gaseous AcOnBu, name: butyl acetate | ωB97M-V//ωB97X-D3(BJ) | ionization energy without geometry relaxation 10.24 eV
gaseous MoH2F2, name: difluorodihydridomolybdenum | CCSD(T)//ωB97X-D3(BJ) (remark: not checked against measurements; a ground state's spin is unsure) | ionization energy without geometry relaxation 9.44 eV | adiabatic ionization potential with rearrangement of the cation 8.95 eV | vertical electron affinity 1.09 eV | EA (adiabatic) 1.45 eV | vertical detachment energy of the anion 2.22 eV